Computed values

## Ge3Si3C2 (space group P3m1)
GGA-PBEsol results
lattice constant a: 3.385 angstrom
lattice parameter c: 12.26 angstrom

## cubic Sr$_4$H$_3$F$_5$ (space group P$\bar{4}$3m)
r²SCAN results
crystal density: 3.796 g/cm3
avg. NN distance r$_{NN}$: 2.514 angstrom
lattice constant a: 5.811 angstrom
average distance from F to its 4 nearest neighbors: 2.515 angstrom
average distance from H to its 4 nearest neighbors: 2.518 angstrom

## monoclinic ordered CoGe$_{0.5}$Si$_{0.5}$ (space group P2$_1$), neutral cobalt on the silicon site (next to 7 Co, 3 Ge and 3 Si), 32-atom cell
GGA-PBEsol results
remark: doubtful: the moment doesn't fit the electron count, so bands are partly filled on this k-mesh
M$_{tot}$ per cell: 4.198 Bohr magnetons
maximum spin magnetic moment on a single atom: 1.735 Bohr magnetons

## orthorhombic InGa$_2$As$_3$ (space group Imm2), (0 1 0) surface, 18.3 Å film
HSE06@PBE results
E$_{vac}$ − E$_{CBM}$: 4.0 eV

## ordered Sn$_{0.5}$Si$_{0.5}$O$_2$, film with its surfaces parallel to the (010) planes, about 10 Å thick ({110} on the underlying tetragonal axes), with S for the outermost O
GGA-PBEsol results
calculated bandgap energy: 0.0 eV

## scheelite-type ZrSiO$_4$, (0 0 1) surface, 10.5 Å film
HSE06@PBE results
E$_{vac}$ − E$_{CBM}$: 2.4 eV

## trigonal Ti$_3$NbAl$_2$C$_2$ (space group P3m1), neutral titanium monovacancy (site 2 of 3), 32-atom cell
GGA-PBE results
average outward displacement of the defect's nearest neighbors: 0.084 angstrom
maximum displacement of a host atom from its unrelaxed position: 0.084 angstrom

## P-AuBr, 2D form, 2 layers
vdW-DF-cx results
calculated direct gap E$_g$,dir: 1.607 eV